First-principles data

[DFT (LDA)] MgTiF6 [Fm-3m]: incompressibility = 98 GPa
[DFT (LDA)] Sc2N [P63mc]: incompressibility = 111 GPa
[AFQMC] RbH [Pm-3m]: incompressibility = 19 GPa; vs observed: bulk modulus 18.4 GPa (8-coordinate, high-pressure phase)
[DFT-PBEsol] CaPd2Sn [R-3m]: incompressibility = 50 GPa
[DFT (LDA)] BaY3Pd [Pm-3m]: incompressibility = 49 GPa
[N12] CsRbK2OI2 [I4mm]: incompressibility = 10 GPa
[optB88-vdW] Cd2Sn2S3Se [R3m]: incompressibility = 58 GPa
[DFT-PBEsol] CsNaIn2Br4 [P2/m]: incompressibility = 18 GPa
[PBEsol+SOC] LaAlCl6 [Fm-3m]: incompressibility = 42 GPa
[DFT-PBEsol] MgAu2SiSe4 [Pmn21]: incompressibility = 34 GPa
[DFT-PBEsol] Cu2SiO3 [Cmc21]: incompressibility = 32 GPa
[DFT-r2SCAN] Ca3MgPAsI2 [Pm]: incompressibility = 32 GPa
[DFT-r2SCAN] CaF2 [Fm-3m], started as fluorite: incompressibility = 91 GPa; vs observed: bulk modulus 86.3 GPa (fluorite, 298 K, adiabatic)
[PET-OMat-S (machine-learned potential)] TiIrAgAl6 [P4mm]: incompressibility = 91 GPa
[DFT-PBEsol] Mg3Cu6Al2Ga [C2/m]: incompressibility = 100 GPa
[HSE12] Cs2SrCdBi2 [P-4m2]: incompressibility = 16 GPa
[DFT-PBEsol] BaTeWO6 [P3]: incompressibility = 50 GPa
[DFT-PBEsol] V4ZnC2P [P-6m2]: incompressibility = 195 GPa
[MACE-MPA-0 (machine-learned potential)] Bi2RuAlO6 [R-3]: incompressibility = 113 GPa
[DFT-r2SCAN] Mn2P [P4/nmm] (remark: not the ground state; doubtful): incompressibility = 147 GPa
[Stillinger-Weber (force field)] Zn3Se2Te [P3m1]: incompressibility = 77 GPa
[DFT-HSE06] AgPdP [F-43m]: incompressibility = 122 GPa
[DFT-PBEsol] ScZrV2Sb2 [I4mm]: incompressibility = 126 GPa
[DFT (LDA)] Ca2HgO2Cl2 [C2/m]: incompressibility = 63 GPa